The recoil ejection of H2O from the surface of α-cristobalite SiO2(101) (4.9 single Si–OH per nm²) modified with HCl at 1.2 nm⁻² (COM kick to H2O along the outward normal, 1 O-Si bond to slab, group's O at depth 1.40 Å from topmost atom, A_cell = 1.63 nm², T = 0 K) was studied in r2SCAN+rVV10 on r2SCAN geometries (remark: not checked against measurements), where its frozen-atom removal energy (to take neutral H2O far away with every atom frozen) equals 6.33 eV.
Within LAK on r2SCAN+rVV10 geometries, Ru-doped 2H-MoSe2 (P63/mmc) with 4.17% of Mo sites substituted (6.7×10²⁰ cm⁻³) (3D bulk layered phase, charge-neutral ordered dopants, undoped r2SCAN+rVV10 cell, mm2 dopant site, no spin-orbit) (remark: not checked against measurements; another form is close in energy, and other methods may prefer it) is found to have an energy of the conduction valley at 0.25 of the way from K to H relative to the band edge (undoped host) of 0.172 eV, a change on doping in the energy of the conduction valley at 0.25 of the way from K to H relative to the band edge of -0.016 eV, a depth of the valence valley at K below the valence band edge (undoped host) of 0.313 eV and a change on doping in the depth of the valence valley at K below the valence band edge of -0.028 eV.
gaseous Pt(CH3O)F5 was studied in ωB97X-D3(BJ) (remark: a species has a lower, rearranged form), where its dipole moment equals 7.03 D.
a free-standing (101) slab of tetragonal (P42/nmc) ZrO2 with 6 cation layers (indexed on a 3.6 × 3.6 × 5.2 Å cell, bare, doped with 1 Ta for Zr and 1 N for O per 45 Å² cell, dopants in the middle layers) was studied in r2SCAN on r2SCAN+rVV10 geometries (remark: not checked against measurements), where its solution energy (taking up monoclinic TaON and giving off monoclinic ZrO2) equals 0.628 eV per Ta and its magnitude of the change on doping in the vacuum-level step equals 0.10 eV.
Within r2SCAN on HSE06 geometries, Nb on Al's site in alpha-Al2O3 [R-3c] (charge 0, spin 1, about C3 symmetry, nucleus: O with 3 Al at 1.84 to 2.01 Å and 1 Nb at 2.12 Å, 2.12 Å from the atom with the most spin, mean of 3 alike) (remark: in a test radical the isotropic part was over 25% off the all-electron value) is found to have an isotropic ¹⁷O hyperfine coupling a of -3.68 MHz and an axial ¹⁷O hyperfine coupling b (A∥ = a + 2b) of -1.24 MHz.
gaseous Fe(C6H6)(C4H6)⁻ (doublet, anion of: (benzene)(butadiene)iron) was studied in ωB97M-V//ωB97X-D3(BJ) (remark: the ion is at best metastable), where its electronic energy of the quartet relative to the doublet equals 0.35 eV.
A complex of a substitutional Be impurity at the Ga site and a substitutional Cl impurity at the O site (BeGa–ClO) in monoclinic gallium(III) oxide (energetically preferred configuration in each charge state) was studied in r²SCAN (remark: the spin is unsure; not checked against measurements), where its relaxation volume (charge +2, Fermi level at the valence band top) equals 2.8 Å³, its relaxation volume (charge +2, Fermi level at the conduction band bottom) equals 17.2 Å³, its slope of the formation energy with tensile biaxial strain in the (001) plane (charge +2, Fermi level at the valence band top) equals 90 meV/% and its slope of the formation energy with tensile strain under uniaxial stress along [100] (charge +2, Fermi level at the valence band top) equals 88 meV/%.
Within transition-state theory on RPBE//r2SCAN+rVV10, the ligand transfer F* + BCl3 → Cl* + BFCl2, which hands Cl to a top Sn atom (originally bonded to 6 F; already with 1 Cl in place of as many F) on SnF4(001) facet (surface unit cell of 1.65 nm²) (remark: r2SCAN+rVV10 missed its lab check on barriers) is found to have a log10 of the rate of crossing the barrier in s⁻¹ (from the gas at 1 Torr, per free site, 150 °C) of -15.0, a log10 of the rate of crossing the barrier in s⁻¹ (from the gas at 1 Torr, per free site, 250 °C) of -12.0 and a log10 of the rate of crossing the barrier in s⁻¹ (from the gas at 1 Torr, per free site, 350 °C) of -10.0.
Within HSE06, a complex of a substitutional Be impurity at the B site and a B monovacancy (BeB–VB) in hexagonal boron nitride (at the measured lattice, charge -1, spin 1/2, about C1 symmetry, nucleus: Be with 3 N at 1.58 to 1.75 Å, part of the defect, 2.77 Å from the atom with the most spin) is found to have an isotropic ⁹Be hyperfine coupling a of 0.09 MHz, an axial ⁹Be hyperfine coupling b (A∥ = a + 2b) of -0.46 MHz, a quadrupole coupling eQVzz/h of ⁹Be of 1.98 MHz, a field-gradient asymmetry η of 0.21, a net spin on the atom (in its Voronoi cell) of 0.000 electrons and a net p spin on the atom (in its PAW sphere) of 0.001 electrons.
A surface In atom (bonded to 3 P, and to Ru of the adsorbate; 0.2 Å below the adsorbate-free surface's top heavy atom) beside reacted RuO4 (split into O3Ru (on In and P) and O (on In and P)) on pristine InP(110) (θ = 0.68 nm⁻²) was studied in r2SCAN on r2SCAN+rVV10 geometries (remark: other products may be lower), where its Bader charge of In (ground state) equals 0.79 e and its Bader charge of In (with the core hole, counting its charge) equals 0.88 e.
An ordered monolayer of the carboxylic acid C7H6O2 (R-COOH → RCOO* + ½ H2, R = phenyl) on bare Ti(0001) (4.49 molecules per nm², 2 per cell) was studied in rev-vdW-DF2 (remark: this kind of calculation missed its lab check; r2SCAN+rVV10's magnetism here may be an artefact; such changes were mostly too negative; a carboxylate has bent over, and binds through its carbon too; without spin, though the layer may be magnetic), where its change in work function on coating equals -1.33 eV.
Within rev-vdW-DF2, adsorbed Al(C2H5)3 on RhAl(110) (mixed Al/Rh termination, 15.8 Rh/nm² preadsorbed) (1.01 nm² surface supercell) (remark: an adsorbed state may be short-lived; it may split as it lands) is found to have a shortest bond from adsorbate Al to surface Rh of 2.41 Å, a shortest bond from adsorbate C to surface Rh of 2.11 Å, a longest Al-C bond length within the adsorbate of 2.54 Å and a longest C-C bond length within the adsorbate of 1.54 Å.
the exchange reaction In(CH3)2F(g) + Al(CH3)3(g) → In(CH3)3(g) + Al(CH3)2F(g) was studied in ωB97M-V//ωB97X-D3(BJ) (remark: not checked against measurements), where its reaction enthalpy at 298 K equals -82.0 kJ/mol, its Gibbs energy of reaction at 100 °C and 1 bar equals -86.9 kJ/mol, its Gibbs energy of reaction at 200 °C and 1 bar equals -88.1 kJ/mol, its Gibbs energy of reaction at 300 °C and 1 bar equals -89.4 kJ/mol and its Gibbs energy of reaction at 400 °C and 1 bar equals -90.5 kJ/mol.
Mn on Ga's site at the antiphase boundary on (110) in GaAs [F-43m] (after sliding sideways from the ideal structure, charge -1, relative to its site in the bulk) was studied in HSE06 on r2SCAN geometries (VASP) (remark: not checked against measurements; the reference site may not be converged), where its site energy (0.9 Å from the fault's middle, beside 1 Ga and 3 As) equals 0.521 eV and its site energy (3.0 Å from the fault's middle, beside 4 As) equals -0.090 eV.
Within rev-vdW-DF2 with HSE06 band edges, a substitutional Sc impurity at the Sb site (ScSb) in orthorhombic antimony triselenide [Pnma] (4c site, 5 selenium neighbours, average distance 2.84 Å, chemical potentials fixed at the pure-element values) (remark: not checked against measurements) is found to have a formation energy with Fermi level in mid gap of -3.12 eV and a most stable charge with Fermi level in mid gap of 0.00 e.
the polar Pca2₁ phase of Hf0.5Zr0.5O2 with 6.25 cat.% Er and compensating vacancies on 1.56% of O sites ((111) film, +2% biaxial strain, Hf15Zr15Er2O63 SQS cell, homogeneous polarization switching via Pbcm with O crossing the cation planes) was studied in PBEsol (remark: not checked against measurements), where its switching barrier equals 160.8 meV per formula unit, its energy of the reversed state relative to the start, with the dopants left in place equals -3.4 meV per formula unit and its spontaneous polarization (half the charge switched along c) equals 69.6 μC/cm².
the gas-phase abstraction Ru(CH2CHCH2)2(cod) + CH3 → Ru(cyclo[CH2CH2CHCHCH2CHCHCH])(CH2CHCH2)2 + CH4 (cod: 1,5-cyclooctadiene) was studied in ωB97M-V//ωB97X-D3(BJ), where its Eckart tunneling factor at the highest transition state (100 °C) equals 5.8, its Eckart tunneling factor at the highest transition state (200 °C) equals 2.9, its Eckart tunneling factor at the highest transition state (300 °C) equals 2 and its Eckart tunneling factor at the highest transition state (400 °C) equals 1.7.
Within harmonic transition-state theory on rev-vdW-DF2, the reaction Si3H8* → SiH3SiHSiH3* + H* on Si-terminated TaSi2(10-12) precovered with 7.9 CH3 per nm² (1.53 nm² cell) (remark: this method missed its lab check on clean surfaces' barriers; the surface itself rearranges; the layer rearranges into a lower form than its reference; an adsorbed state may be short-lived; it may split as it lands; the layer has a lower arrangement that the search missed; the saddle has no imaginary mode on a rigid slab; counts from the reactant's rearranged layer; the top may be too high, as its layer is in a higher form than the reactant's; the saddle is mainly another motion than the bond's breaking; further bonds break past the saddle) is found to have a log10 of the forward rate constant in s⁻¹ (200 °C) of -7.6, a log10 of the forward rate constant in s⁻¹ (300 °C) of -4.7 and a log10 of the forward rate constant in s⁻¹ (400 °C) of -2.6.
the reaction Co(acac)2* → Co(CH3C(O)CHC(CH2)O)(acac)* + H* on Si-terminated CoSi2(111) precovered with 16.1 Si per nm² (1.49 nm² cell, acac: acetylacetonate) was studied in RPBE//rev-vdW-DF2, where its energy of the transition state relative to the gas-phase reactant equals 1.31 eV and its energy of the transition state less that on the clean surface, both relative to the gas equals 0.27 eV.
Within rev-vdW-DF2, H2 adsorbed on Mo(110) precovered with 1.7 PhMe per nm² (1.75 nm² surface supercell) (remark: the search may have missed a lower arrangement of the layer) is found to have a shortest bond from adsorbate H to surface Mo of 1.90 Å and a H-H bond length within the adsorbate of 0.88 Å.
Within HISS, a substitutional W impurity at the Hf site (WHf) in polar orthorhombic hafnia [Pca21] (total magnetic moment 1 μB for q = -5 and 0 μB for q = -6) (remark: one charge is never the lowest (negative U); the same atoms are lower as another defect; an unsure charge correction; such values missed their lab check) is found to have an emission width at 0 K (hole capture at charge -6) of 0.42 eV.
interstitial H near the interfaces of the HfO2/SiO2 stack on Si(110) (0.6 Å into the Si from interface 1, the upper (110) face of Si against SiO2, bonded to 1 Si at charge +1, bonded to 1 Si at charge -1, Fermi level at the VBM of Si, against H2 molecules) was studied in HISS (remark: one site in one model; its depth differs with its charge; not checked against measurements), where its formation energy (charge -1) equals 2.47 eV.
The reaction W-O + HBr → W-Br + H-O of one molecule with one W-O bond in amorphous WO3 (mean over 2 typical bonds) was studied in r2SCAN on r2SCAN+rVV10 geometries (remark: barely checked against measurements; a learned potential made the glass; its cells are open ones, with large voids; probably about 0.2 eV too low, to judge by coupled cluster on molecules; the search is unsure in glasses with a metal; many such bonds gave no path; at some sites the attacked bond doesn't fully break), where its transition-state energy (relative to the free gas and the empty glass) equals 0.67 eV.
Within rev-vdW-DF2, an ordered monolayer of the phosphonic acid C11H23O3P (R-PO(OH)2 → RPO3H* + H*, R = undec-10-enyl, H* on a surface anion) on clean AlN(10-10) (surface density 4.32 molecules per nm², 2 in each cell) (remark: this kind of calculation missed its lab check; such tilts were far too large; protons moved, so the layer isn't quite the equation's product; the molecules pull a cation off the surface, and may etch it) is found to have a mean tilt of the tails from the surface normal of 39.5 degrees.